Computed values

Task: estimate the DFT-PBEsol result for ZrPd$_{6}$Pt$_{2}$ in Immm.
Answer: volume 15.1 Å³/atom

Task: estimate the DFT (r2SCAN) result for Cu$_{2}$Ga$_{2}$SeTe$_{3}$ in C2 (remark: without LO-TO splitting).
Answer: top optical phonon 222 cm-1

Task: estimate the DFT (r2SCAN) result for NaAlPb$_{2}$O$_{6}$ in R3 (remark: doubtful).
Answer: hole mass (harmonic mean over directions) 3.082 m_e

Task: estimate the WC result for Mg$_{3}$ZnTe$_{4}$ in P-43m (+4.5% biaxial strain in the (111) plane, other dimensions held).
Answer: computed smallest direct gap 1.566 eV

Task: estimate the DFT-PBEsol result for Na2Li2ZrO4 in C2/m.
Answer: volume 12.0 Å³/atom

Task: estimate the DFT (r2SCAN) result for K2NaZnF6 in Fm-3m.
Answer: lattice constant a 8.253 Å, density 3.315 g/cm³ and mean distance to the nearest neighbour 2.155 Å

Task: estimate the DFT (LDA) result for AlBNSb in Pmm2 (remark: doubtful: it includes the strain energy of another functional's geometry).
Answer: energy of formation -0.16 eV/atom

Task: estimate the DFT-PBEsol result for lanthanum oxytelluride (La$_{2}$O$_{2}$Te) in I4/mmm (+1.5% uniaxial strain along [110]) (remark: without LO-TO splitting).
Answer: top optical phonon 423 cm-1

Q: What does DFT-PBEsol give for AsSeO in I4/mmm?
A: The volume is 16.2 Å³/atom.

Task: estimate the hybrid DFT (HSE06) result for Be4ZnSe5 in R3m.
Answer: computed smallest direct gap 4.017 eV

Task: estimate the DFT (r2SCAN) result for CdGa$_{4}$P$_{4}$Se in R3m.
Answer: lowest optical phonon at the zone centre (negative if imaginary) 37.36 cm⁻¹

Q: What does hybrid DFT (HSE06) give for CuBiOTe in P4/nmm (+0.75% uniaxial strain along [100])?
A: The computed band gap is 0.47 eV.
As measured, unstrained CuBiOTe (P4/nmm) has a band gap of 0.4 eV (approximate value).

Q: What does DFT-PBEsol give for Ti$_{2}$CN$_{4}$ in P-3m1?
A: The static permittivity is 29.6.

Q: What does DFT-PBEsol give for MgZn$_{3}$O$_{4}$ in P-43m (-1.5% uniaxial strain along [001])?
A: The volume is 11.8 Å³/atom.

Q: What does DFT (r2SCAN) give for zinc telluride (ZnTe) in F-43m (-1.5% biaxial strain in the (001) plane) (remark: doubtful)?
A: The mean lattice thermal conductivity at 300 K is 20.79 W/(m K) and the mean lattice thermal conductivity at 300 K with a single isotope of each element is 21.76 W/(m K).
In experiments on unstrained ZnTe (cubic, F-43m), the thermal conductivity is 0.18 W/(cm K) (300 K).

Q: What does DFT (LDA) give for Hf$_{2}$VIrO$_{8}$ in Cmm2 (on the lattice of Hf2NbIrO8)?
A: The computed smallest direct gap is 0.231 eV.